Computed values

| compound | case | method | remark | result |
|---|---|---|---|---|
| Al(N(CH3)2)2(dmap) adsorbed on Al-terminated Ni2Al3(10-11) | dmap: 1-dimethylamino-2-propoxide | detailed balance with unit sticking on rev-vdW-DF2 | this method missed its lab check on binding energies | log10 of the desorption rate constant in s⁻¹ at 200 °C -11.0; log10 of the desorption rate constant in s⁻¹ at 300 °C -5.5; log10 of the desorption rate constant in s⁻¹ at 400 °C -1.7 |
| atomic Cl adsorbed on Al-terminated D023-ZrAl3(110) | - | detailed balance with unit sticking on optB88-vdW//rev-vdW-DF2 | the same calculation in rev-vdW-DF2 missed its lab check on binding energies | log10 of the desorption rate constant in s⁻¹ at 200 °C -28.9; log10 of the desorption rate constant in s⁻¹ at 300 °C -21.4; log10 of the desorption rate constant in s⁻¹ at 400 °C -16.1 |
| CH2C(OH)CHCO(ads) on Rh(100) | - | detailed balance with unit sticking on r2SCAN+rVV10//rev-vdW-DF2 | the same calculation in rev-vdW-DF2 missed its lab check on binding energies | log10 of the desorption rate constant in s⁻¹ at 200 °C -22.9; log10 of the desorption rate constant in s⁻¹ at 300 °C -15.4; log10 of the desorption rate constant in s⁻¹ at 400 °C -10.2 |
| HCHO(ads) on Ir(100) | - | detailed balance with unit sticking on r2SCAN+rVV10//rev-vdW-DF2 | the same calculation in rev-vdW-DF2 missed its lab check on binding energies | log10 of the desorption rate constant in s⁻¹ at 200 °C -1.9; log10 of the desorption rate constant in s⁻¹ at 300 °C 1.5; log10 of the desorption rate constant in s⁻¹ at 400 °C 3.8 |
| Pt(111) with adsorbed cyclo-CH2CH2CH2CH2CH2CH2CH2CH2 | - | detailed balance with unit sticking on r2SCAN+rVV10//rev-vdW-DF2 | the same calculation in rev-vdW-DF2 missed its lab check on binding energies | log10 of the desorption rate constant in s⁻¹ at 200 °C 5.1; log10 of the desorption rate constant in s⁻¹ at 300 °C 7.1; log10 of the desorption rate constant in s⁻¹ at 400 °C 8.4 |
| Al(acac)(N(CH3)2)2 on the mixed Al/Ru termination of RuAl(110) | acac: acetylacetonate | detailed balance with unit sticking on rev-vdW-DF2 | this method missed its lab check on binding energies | log10 of the desorption rate constant in s⁻¹ at 200 °C -8.7; log10 of the desorption rate constant in s⁻¹ at 300 °C -3.2; log10 of the desorption rate constant in s⁻¹ at 400 °C 0.6 |
| SiI2 on the Mo/Si-terminated (110) surface of tetragonal MoSi2 | - | detailed balance with unit sticking on RPBE//rev-vdW-DF2 | the same calculation in rev-vdW-DF2 missed its lab check on binding energies; some starts fell apart, so it may be short-lived | log10 of the desorption rate constant in s⁻¹ at 200 °C -4.2; log10 of the desorption rate constant in s⁻¹ at 300 °C -0.6; log10 of the desorption rate constant in s⁻¹ at 400 °C 2.0 |
| MoH2Cp2 adsorbed on Mo(111) | - | detailed balance with unit sticking on r2SCAN+rVV10//rev-vdW-DF2 | the same calculation in rev-vdW-DF2 missed its lab check on binding energies; an adsorbate's ring lies on the surface, and has nearly left its metal; some starts fell apart, so it may be short-lived | log10 of the desorption rate constant in s⁻¹ at 200 °C -44.9; log10 of the desorption rate constant in s⁻¹ at 300 °C -34.0; log10 of the desorption rate constant in s⁻¹ at 400 °C -26.3 |
| CH3NH2 on the Si/Ti-terminated (0001) surface of Ti5Si3 | - | detailed balance with unit sticking on rev-vdW-DF2 | this method missed its lab check on binding energies; the program warned about an electronic state | log10 of the desorption rate constant in s⁻¹ at 200 °C 2.3; log10 of the desorption rate constant in s⁻¹ at 300 °C 4.7; log10 of the desorption rate constant in s⁻¹ at 400 °C 6.3 |
| Al(Me-amd)Cl2 on RhAl(110), mixed Al/Rh termination | Me-amd: N,N'-dimethylacetamidinate | detailed balance with unit sticking on optB88-vdW//rev-vdW-DF2 | the same calculation in rev-vdW-DF2 missed its lab check on binding energies | log10 of the desorption rate constant in s⁻¹ at 200 °C 1.2 |
| C2H4 adsorbed on Al/Cu-terminated η2-CuAl(001) (axes b < c < a) | - | detailed balance with unit sticking on RPBE//rev-vdW-DF2 | the same calculation in rev-vdW-DF2 missed its lab check on binding energies | log10 of the desorption rate constant in s⁻¹ at 200 °C 8.6; log10 of the desorption rate constant in s⁻¹ at 300 °C 10.0; log10 of the desorption rate constant in s⁻¹ at 400 °C 11.0 |
| Al(N(CH3)2)Cl2 adsorbed on Al/Cu-terminated θ-CuAl2(101) | - | detailed balance with unit sticking on rev-vdW-DF2 | this method missed its lab check on binding energies | log10 of the desorption rate constant in s⁻¹ at 200 °C -4.0; log10 of the desorption rate constant in s⁻¹ at 300 °C -0.3; log10 of the desorption rate constant in s⁻¹ at 400 °C 2.3 |
| surface-bound AlH2(CH2CHCH2) on aluminum-terminated NiAl(100) | - | detailed balance with unit sticking on r2SCAN+rVV10//rev-vdW-DF2 | the same calculation in rev-vdW-DF2 missed its lab check on binding energies; some starts fell apart, so it may be short-lived | log10 of the desorption rate constant in s⁻¹ at 200 °C -18.8; log10 of the desorption rate constant in s⁻¹ at 300 °C -12.2; log10 of the desorption rate constant in s⁻¹ at 400 °C -7.6 |
| SiF3CH3 adsorbed on Si-terminated ZrSi2(021) (axes c < a < b) | - | detailed balance with unit sticking on optB88-vdW//rev-vdW-DF2 | the same calculation in rev-vdW-DF2 missed its lab check on binding energies | log10 of the desorption rate constant in s⁻¹ at 200 °C 12.0; log10 of the desorption rate constant in s⁻¹ at 300 °C 12.5; log10 of the desorption rate constant in s⁻¹ at 400 °C 12.8 |
| NO adsorbed on the TiSi2 (131) facet terminated by silicon and titanium (C54 structure, a axis shortest, c axis longest) | - | detailed balance with unit sticking on r2SCAN+rVV10//rev-vdW-DF2 | the same calculation in rev-vdW-DF2 missed its lab check on binding energies | log10 of the desorption rate constant in s⁻¹ at 200 °C -22.8; log10 of the desorption rate constant in s⁻¹ at 300 °C -15.8; log10 of the desorption rate constant in s⁻¹ at 400 °C -10.9 |
| Ru(chd)(CO)3 adsorbed on Ru/Si-terminated CsCl-type RuSi(110) | chd: 1,3-cyclohexadiene | detailed balance with unit sticking on r2SCAN+rVV10//rev-vdW-DF2 | the same calculation in rev-vdW-DF2 missed its lab check on binding energies | log10 of the desorption rate constant in s⁻¹ at 200 °C -1.6; log10 of the desorption rate constant in s⁻¹ at 300 °C 2.0; log10 of the desorption rate constant in s⁻¹ at 400 °C 4.5 |
| cyclic CH(SiCl3)CHCHCHCH adsorbed on the Si-terminated HfSi(210) surface (lattice parameters b < c < a) | - | detailed balance with unit sticking on rev-vdW-DF2 | this method missed its lab check on binding energies | log10 of the desorption rate constant in s⁻¹ at 200 °C 5.7; log10 of the desorption rate constant in s⁻¹ at 300 °C 7.7; log10 of the desorption rate constant in s⁻¹ at 400 °C 9.1 |
| SiH3N(C(CH3)(NCH(CH3)2))(CH(CH3)2) on Cu(111) | - | detailed balance with unit sticking on rev-vdW-DF2 | this method missed its lab check on binding energies; a lower, chelated state may have been missed | log10 of the desorption rate constant in s⁻¹ at 200 °C 9.8; log10 of the desorption rate constant in s⁻¹ at 300 °C 11.5; log10 of the desorption rate constant in s⁻¹ at 400 °C 12.6 |
| BH2N(C(CH3)(NCH3))(CH3) adsorbed on the Co(0001) surface | - | detailed balance with unit sticking on r2SCAN+rVV10//rev-vdW-DF2 | the same calculation in rev-vdW-DF2 missed its lab check on binding energies; a lower, chelated state may have been missed | log10 of the desorption rate constant in s⁻¹ at 400 °C -0.6 |
| SiH2Br2–ScSi(010) adsorption system (scandium/silicon surface termination, Miller indices in the c < a < b setting) | - | detailed balance with unit sticking on optB88-vdW//rev-vdW-DF2 | the same calculation in rev-vdW-DF2 missed its lab check on binding energies; an adsorbate has partly split; some starts fell apart, so it may be short-lived | log10 of the desorption rate constant in s⁻¹ at 200 °C -18.7; log10 of the desorption rate constant in s⁻¹ at 300 °C -12.7; log10 of the desorption rate constant in s⁻¹ at 400 °C -8.5 |